First-principles data

Crystal & Case & Theory & Remark & Shortest C-Ir distance [Å] & Mean Bader charge of the C solute atoms [e] & Mean Voronoi volume of the C solute atoms [Å³] \\
\hline
fcc Ir asymmetric 52.2° Σ75 GB (3 4̄ 0)/(2 1̄1 10) with C segregation & lowest-energy configuration found, 5.41 solute atoms/nm² & DFT-r2SCAN & the solute changed the boundary's structure & 1.93 & -0.52 & 11.1 \\